Crystal	Symmetry	Theory	Formation enthalpy [eV/atom]
Sr₂Au₇Ga₁₂	P3̄	r²SCAN	-0.37